crystal  theory  remark  result
free-standing 2H-MoS2 monolayer with Ti at the S site  HSE  -  lowest-energy charge state for a mid-gap Fermi level 0.00 e; upper limit of the stable charge-state range 1 e; lowest stable charge state -1 e
vacancy V_Se in free-standing ML 2H-WSe2 (4% tensile biaxial strain)  HSE  a charge is only barely stable  lowest-energy charge state for a mid-gap Fermi level 0.00 e; upper limit of the stable charge-state range 0.00 e; lowest stable charge state -1 e
an adatom of W on free-standing monolayer 2H-WS2  dielectric-dependent range-separated hybrid r²SCAN  -  lowest-energy charge state for a mid-gap Fermi level 0.00 e; upper limit of the stable charge-state range 1 e; lowest stable charge state -1 e
Mn on Mo's site beside a vacancy of Se in free-standing monolayer 2H-MoSe2  r²SCAN+rVV10  -  lowest-energy charge state for a mid-gap Fermi level 0.00 e
substitutional Cr on the B site (Cr_B) in freestanding monolayer h-BN  HSE  -  lowest-energy charge state for a mid-gap Fermi level 0.00 e; upper limit of the stable charge-state range 0.00 e; lowest stable charge state -1 e